Ti4GaAlN2 in P-6m2, hexagonal / MS1 / mean density of states in a window of roughly ±0.4 eV centred on EF: 0.405 states/eV per atom
Sc4RhPd2In in R-3m, rhombohedral / TM / mean density of states in a window of roughly ±0.4 eV centred on EF: 0.649 states/eV per atom
Ti10Ga6N in P-31m, trigonal, substitutional Bi impurity at the Ti site (Bi(Ti)) (site 2 of 3), 1 in 20 / BEEF-vdW / mean density of states in a window of roughly ±0.4 eV centred on EF: 0.869 states/eV per atom
Ru2CoPtAl4 in Cmmm, orthorhombic / r2SCAN+rVV10 / mean density of states in a window of roughly ±0.4 eV centred on EF: 0.379 states/eV per atom / spin polarization P close to the Fermi level: -2.46 % / maximum atom-resolved spin moment: 0.869 μ_B
Sc2S in P63mc, Cl substituting for S, 1 in 8 / r2SCAN meta-GGA (remark: doubtful: the average over energy may be far from the value at the Fermi level itself, and can even change the other way) / mean density of states in a window of roughly ±0.4 eV centred on EF: 0.921 states/eV per atom
Ti2Sn in P63/mmc, hexagonal, substitutional Bi impurity at the Ti site (Bi(Ti)) (11-fold site), 1 in 24 / DFT-LDA / mean density of states in a window of roughly ±0.4 eV centred on EF: 1.004 states/eV per atom
CaSc2In9 in P4/mmm, tetragonal / MGGAC / mean density of states in a window of roughly ±0.4 eV centred on EF: 0.433 states/eV per atom
Y8P3S4 in C2/m, monoclinic, neutral P vacancy defect (Vac(P)) (site 1 of 2), 30-atom cell / DFT-LDA / mean density of states in a window of roughly ±0.4 eV centred on EF: 0.427 states/eV per atom
TaW8 in I4/mmm, tetragonal / DFT (PBEsol) / mean density of states in a window of roughly ±0.4 eV centred on EF: 0.395 states/eV per atom
Hf4SSe4Te3 in P1, triclinic, neutral Se vacancy defect (Vac(Se)) (site 2 of 4), 24-atom cell / rVV10 (remark: doubtful: it relaxed to a cell whose proportions differ from the given one's by over 8%) / mean density of states in a window of roughly ±0.4 eV centred on EF: 0.373 states/eV per atom
Sc3SnO in Pm-3m, cubic, neutral Sn vacancy defect (Vac(Sn)), 35-atom cell / HSEsol / mean density of states in a window of roughly ±0.4 eV centred on EF: 0.666 states/eV per atom
Mo5Ru8Co in Cm, monoclinic, substitutional Ti impurity at the Mo site (Ti(Mo)) (next to 8 Mo and 4 Ru), 1 in 15 / HSE06 hybrid DFT / mean density of states in a window of roughly ±0.4 eV centred on EF: 0.746 states/eV per atom